DFT (PBEsol) run on tetragonal Y6In2CN (P4/mmm) finished: atomic volume = 22.3 Å³/atom
DFT (r2SCAN) run on monoclinic Cd4ZnS3Te2 (Cm) finished: average electron effective mass = 0.12 m_0
DFT (PBEsol) run on monoclinic Co2NiPd (P2_1/m), cell parameters taken from Co2NiCu finished: net magnetization = 1.06 Bohr magnetons per atom
hybrid DFT (HSE06) run on hexagonal BaRh2Sn (P6_3/mmc), -1% (10-10) biaxial strain finished: DOS near E_F (about ±0.2 eV) = 0.311 states/eV per atom, E_strained − E_unstrained = 1.690 meV/atom, mean in-plane stress σ_∥ (positive = tensile) = -1.166 GPa